A gain peak (mostly the O-H stretch of OH bonded to Si) in the infrared difference spectrum (after less before, reacting groups only, field normal to the surface, 20 cm-1 line width) of the step O-H* + HfCl4 → O-HfCl3* + HCl on β-Si3N4(0001) with 6.0 OH and 6.0 NH per nm² (1.5 nm² cell) was studied in r²SCAN+rVV10 (remark: such values missed their lab check in r2SCAN+rVV10; the product may have lower forms), where its ω$_{harm}$ equals 3807 cm-1.
Within GGA-PBEsol, the band of the antisymmetric C-H stretch of CH3 bonded to Si (5 modes per cell) at the reacting site after the step SiMe3Cl → SiMe3* + Cl* on adsorbate-free α-Al$_{2}$O$_{3}$(0001) (1.4 nm² cell) (remark: such values missed their lab check in r2SCAN+rVV10; other bonds also changed, which the equation doesn't show; the product may have lower forms) is found to have an intensity-weighted centroid of the harmonic frequencies of 3039 cm-1.
Within r²SCAN+rVV10, the band of the O-H stretch of hydrogen-bonded OH bonded to Si (one mode per cell) at the reacting site after the step O-HfCl3* + iPrOH → O-HfCl2(OiPr)* + HCl (earlier: HfCl4 binds at O-H and loses Cl as HCl) on low-cristobalite SiO$_{2}$(101) (single-silanol coverage: 4.9 nm⁻²) (1.6 nm² cell) (remark: such values missed their lab check in r2SCAN+rVV10; the product may have lower forms) is found to have an ω$_{harm}$ of 3565 cm-1 and a harmonic vibrational frequency upon H-to-D isotopic substitution of 2598 cm-1.
Ge on Zr's site next to Si on Zr's site in monoclinic ZrO2 [P21/c] (charge 0, C1 symmetry, local vibrational mode: the 2nd highest of 2, mainly a stretch of O-Si) was studied in RPBE at r²SCAN's lattice (remark: its lab check passed, but had no case like this), where its harmonic vibrational wavenumber equals 849 cm-1.
Within rev-vdW-DF2, the band of the antisymmetric Mo-O stretch of O bonded to Mo and Si (mixed with the Si-O stretch of O bonded to Mo and Si; one mode per cell) at the reacting site after the step O-H* + O-MoO2Cl* → (O)2MoO2* + HCl (earlier: MoO2Cl2 binds at O-H and loses Cl as HCl) on Si(100)-(2×1) with coadsorbed OH and H (one pair per dimer, all OH along one edge of the dimer row) (1.2 nm² cell) (remark: the product may have lower forms) is found to have an ω$_{harm}$ of 607 cm-1.
The hydrogen interstitial next to the hydrogen interstitial in zinc-blende ZnSe [F$\bar{4}$3m, cubic] (charge 0, D2d symmetry, local vibrational mode: the 2nd highest of 3, mainly a rattling of the whole H2 molecule, 2-fold degenerate) was studied in r²SCAN, where its harmonic vibrational wavenumber equals 667 cm-1, its ω$_{harm}$ (64-site cell, 1 k-point) equals 672 cm-1 and its harmonic frequency with both H atoms of the defect replaced by D equals 475 cm-1.
Within rev-vdW-DF2, the band of the rock of CH3 bonded to N (mixed with the antisymmetric N-C stretch of CH3 bonded to N; the 2nd highest in wavenumber of 3 such; 10 modes per cell) at the reacting site after the step Hf(NMe2)4 → Hf(NMe2)3* + NMe2* on bare GaN(10$\bar{1}$0) surface (1.0 nm² cell) (remark: the product may have lower forms) is found to have an intensity-weighted centroid of the harmonic frequencies of 1111 cm-1.
Within r²SCAN+rVV10, the band of the C-H stretch of CH bonded to two C and O (one mode per cell) at the reacting site after the step AlMe2(OiPr) → AlMe(OiPr)* + Me* on Mo(110) with no preadsorbed species (1.1 nm² cell) (remark: such values missed their lab check in r2SCAN+rVV10; the product may have lower forms) is found to have an ω$_{harm}$ of 2768 cm-1, an anharmonic wavenumber estimated from a Morse potential of 2605 cm-1 and a harmonic vibrational frequency upon H-to-D isotopic substitution of 2035 cm-1.
Within GGA-PBEsol, the band of the antisymmetric C-H stretch of CH3 bonded to N (the higher in wavenumber of 2 such; 2 modes per cell) at the reacting site after the step SiMe3(NMe2) → SiMe3* + NMe2* on bare GaAs(110) surface (1.4 nm² cell) (remark: the product may have lower forms) is found to have an intensity-weighted centroid of the harmonic frequencies of 2980 cm-1.
Within r²SCAN, aluminum substituting for germanium next to nitrogen substituting for oxygen in rutile GeO$_{2}$ (charge +4, C1 symmetry, local vibrational mode: the 4th highest of 4 found about its light atoms, mainly a stretch of O-Al) (remark: its lab check passed, but had no case like this; the defect has a further local mode, which wasn't calculated; further local modes may be missing; may lie within the host's longitudinal optical band) is found to have a harmonic vibrational wavenumber of 886 cm-1.
Silicon substituting for gallium next to zinc substituting for gallium in cubic GaP (charge 0, Cs symmetry, local vibrational mode: the 3rd highest of 3) was studied in PBEsol at r²SCAN's lattice, where its ω$_{harm}$ (64-site cell, 1 k-point) equals 441 cm-1.
Within HSE06 at r²SCAN's lattice, germanium substituting for aluminum next to the hydrogen interstitial in w-AlN (charge 0, Cs symmetry, local vibrational mode: the 3rd highest of 3) is found to have a harmonic vibrational wavenumber of 1369 cm-1.